{"formula": "cubic CuCr₄AlSe₈", "sg": "F-43m, No. 216", "case": "ε_[110] = +2%, uniaxial", "xc": "LDA", "largest local spin magnetic moment μ_spin [μ_B]": 3.268}
{"formula": "orthorhombic RuIrNi₂Al₄", "sg": "Pmm2, No. 25", "case": "+0.75% equibiaxial strain in (001)", "xc": "TPSS", "calculated band gap [eV]": 0.00}